First-principles data

compound & symmetry & case & theory & remark & result \\
\hline
beta-trisilicon tetranitride & - & Mg at the Si position (Mg$_\text{Si}$), charge 0, Cs symmetry, local vibrational mode: the 3rd highest of 6, mostly of atoms other than the defect's Mg, in a phonon gap & r2SCAN & its lab check passed, but had no case like this; a nearby empty level may soften the modes too much & Δω$_{harm}$ (²⁴Mg → ²⁶Mg at the defect Mg) -1.6 cm⁻¹; ν$_{harm}$(¹⁵N) − ν$_{harm}$(¹⁴N) for substitution of one N at a distance of 1.92 Å from the defect Mg -16.3 cm⁻¹ \\
beta-gallia & - & C–vacancy complex (C$_\text{O}$–V$_\text{O}$), charge -2, at a 4-fold site of O and a 3-fold site of O, C1 symmetry, local vibrational mode: the only one, mainly a stretch of Ga-C & r2SCAN & its lab check passed, but had no case like this & harmonic isotope shift ν(¹³C) − ν(¹²C) for substitution of the defect C atom -32.3 cm⁻¹ \\
alpha-quartz SiO2 & P3221 & Ge on Si's site next to interstitial H, charge +1, C1 symmetry, local vibrational mode: the highest of 2, mainly a stretch of O-H & r2SCAN & rough, as the stretch pulls hard on its neighbours & H→D isotope shift of the defect's harmonic vibrational frequency -874.6 cm⁻¹; ratio of harmonic wavenumbers before and after replacing the H atom in the defect with deuterium 1.371; ¹⁶O → ¹⁸O isotope shift of the harmonic frequency for an O atom 0.99 Å from the defect H atom -11.0 cm⁻¹ \\
bixbyite indium sesquioxide & Ia-3 & Zn–H complex (Zn$_\text{In}$–H$_\text{i}$), charge 0, C1 symmetry, local vibrational mode: the 3rd highest of 3, a bend or wag of H across its bond to O & r2SCAN & - & H→D isotope shift of the defect's harmonic vibrational frequency -271.3 cm⁻¹; ratio of harmonic wavenumbers before and after replacing the H atom in the defect with deuterium 1.380; ¹⁶O → ¹⁸O isotope shift of the harmonic frequency for an O atom 1.01 Å from the defect H atom -1.5 cm⁻¹ \\
2H-WS2 & P63/mmc & interstitial H, 2H polytype, at the measured lattice, charge -1, Cs symmetry, local vibrational mode: the 2nd highest of 4, a bend or wag of H across its bond to S & r2SCAN & - & H→D isotope shift of the defect's harmonic vibrational frequency -227.0 cm⁻¹; ratio of harmonic wavenumbers before and after replacing the H atom in the defect with deuterium 1.391; harmonic isotope shift for ³²S → ³⁴S at an S atom 1.48 Å from the defect's H -0.6 cm⁻¹ \\
4H-carborundum & - & P–O complex (P$_\text{Si}$–O$_\text{i}$), 4H polytype, charge +1, C1 symmetry, local vibrational mode: the highest of 3 found about its light atoms, an asymmetric C-O-Si stretch & r2SCAN & the defect has a further local mode, which wasn't calculated & harmonic wavenumber shift Δν on substituting ¹⁸O for ¹⁶O at the defect's oxygen site -42.1 cm⁻¹; ¹²C→¹³C isotope shift of the harmonic frequency for one C atom 1.40 Å from the defect's O -16.9 cm⁻¹ \\
diamond cubic elemental silicon & - & Au–N complex (Au$_\text{Si}$–N$_\text{Si}$), charge +1, Cs symmetry, local vibrational mode: the highest of 2 & r2SCAN & - & harmonic ¹⁴N → ¹⁵N isotope shift for the defect N atom -16.8 cm⁻¹ \\
wurtzite gallium mononitride & - & Cd–H complex (Cd$_\text{Ga}$–H$_\text{i}$), charge 0, Cs symmetry, local vibrational mode: the 4th highest of 4, mostly of atoms other than the defect's H, in a phonon gap & r2SCAN & its lab check passed, but had no case like this & H→D isotope shift of the defect's harmonic vibrational frequency -10.4 cm⁻¹; ratio of harmonic wavenumbers before and after replacing the H atom in the defect with deuterium 1.026; ν$_{harm}$(¹⁵N) − ν$_{harm}$(¹⁴N) for substitution of one N at a distance of 1.02 Å from the defect H -10.9 cm⁻¹ \\
InGaZnO$_4$ (indium gallium zinc oxide) & P2/m & H–O complex (H$_\text{i}$–O$_\text{i}$), Ga and Zn ordered in rows, charge +1, C1 symmetry, local vibrational mode: the 4th highest of 4, a bend or wag of H across its bond to O & r2SCAN & - & H→D isotope shift of the defect's harmonic vibrational frequency -241.0 cm⁻¹; ratio of harmonic wavenumbers before and after replacing the H atom in the defect with deuterium 1.334; harmonic wavenumber shift Δν on substituting ¹⁸O for ¹⁶O at the defect's oxygen site -9.2 cm⁻¹ \\
monoclinic hafnium dioxide & - & Si–Cu complex (Si$_\text{Hf}$–Cu$_\text{i}$), charge +3, C1 symmetry, local vibrational mode: the only one, mainly a stretch of O-Si & r2SCAN & its lab check passed, but had no case like this; may lie within the host's longitudinal optical band & harmonic vibrational frequency shift on substituting ³⁰Si for the defect's ²⁸Si -7.5 cm⁻¹; ¹⁶O → ¹⁸O isotope shift of the harmonic frequency for an O atom 1.66 Å from the defect Si atom -29.0 cm⁻¹ \\
monoclinic zirconium oxide & - & N interstitial defect (N$_\text{i}$), charge +3, C1 symmetry, local vibrational mode: the 2nd highest of 3, mainly a stretch of O-N & r2SCAN & its lab check passed, but had no case like this & harmonic ¹⁴N → ¹⁵N isotope shift for the defect N atom -25.6 cm⁻¹; ¹⁶O → ¹⁸O isotope shift of the harmonic frequency for an O atom 1.28 Å from the defect N atom -21.7 cm⁻¹ \\
wurtzite ZnO & P63mc & Li on Zn's site next to interstitial H, charge 0, C3v symmetry, local vibrational mode: the 4th highest of 5, in a phonon gap & r2SCAN & its lab check passed, but had no case like this & H→D isotope shift of the defect's harmonic vibrational frequency -5.2 cm⁻¹; ratio of harmonic wavenumbers before and after replacing the H atom in the defect with deuterium 1.016; harmonic frequency shift on replacing the defect's ⁷Li with ⁶Li 2.5 cm⁻¹; ¹⁶O → ¹⁸O isotope shift of the harmonic frequency for an O atom 0.97 Å from the defect H atom -10.5 cm⁻¹ \\
zinc-blende SiGe & F-43m & interstitial H next to interstitial O, an ordered alloy, charge +1, C1 symmetry, local vibrational mode: the highest of 5 found about its light atoms, mainly a stretch of O-H & r2SCAN & further local modes may be missing & H→D isotope shift of the defect's harmonic vibrational frequency -928.4 cm⁻¹; ratio of harmonic wavenumbers before and after replacing the H atom in the defect with deuterium 1.373; harmonic wavenumber shift Δν on substituting ¹⁸O for ¹⁶O at the defect's oxygen site -11.3 cm⁻¹ \\
2H-tungsten(IV) selenide & - & P–H complex (P$_\text{Se}$–H$_\text{i}$), 2H polytype, at the measured lattice, charge 0, C3v symmetry, local vibrational mode: the 4th highest of 4, 2-fold degenerate & r2SCAN & - & H→D isotope shift of the defect's harmonic vibrational frequency -15.8 cm⁻¹; ratio of harmonic wavenumbers before and after replacing the H atom in the defect with deuterium 1.043 \\
diamond-cubic Ge & Fd-3m & Si on Ge's site next to interstitial H, at the measured lattice, charge -1, C3v symmetry, local vibrational mode: the 3rd highest of 3, 2-fold degenerate & r2SCAN & the cell may be too small & harmonic vibrational frequency shift on substituting ³⁰Si for the defect's ²⁸Si -11.1 cm⁻¹ \\
alpha-Al2O3 & R-3c & C on Al's site, charge -1, C3 symmetry, local vibrational mode: the only one found about its light atoms & r2SCAN & its lab check passed, but had no case like this; further local modes may be missing & harmonic isotope shift ν(¹³C) − ν(¹²C) for substitution of the defect C atom -28.1 cm⁻¹ \\